{"compound": "hydrogen transfer from adsorbed Ta(CH₃)₂(NH₂)Cl₂ to the N-terminated ε-TaN(101̄1) surface to form adsorbed Ta(CH₃)₂(NH)Cl₂", "method": "harmonic transition-state theory on rev-vdW-DF2", "remark": "this method missed its lab check on barriers; the barrier may be far too high, as the path may not begin at the reactant's lowest pose", "300 °C reverse rate constant per site at unit coverages, log10(k/s⁻¹)": -4.9}
{"compound": "4H-SiC", "system": "pair made of substitutional vanadium on the silicon site and hydrogen in an interstitial position, 4H polytype, charge -1, spin 1/2, on the hexagonal site of Si, about Cs symmetry, nucleus: C with 3 Si at 1.85 Å and 1 V at 2.07 Å, 2.07 Å from the atom with the most spin", "method": "r2SCAN on HSE06 geometries", "site spin magnetisation (Voronoi-cell integration) [electrons]": 0.008}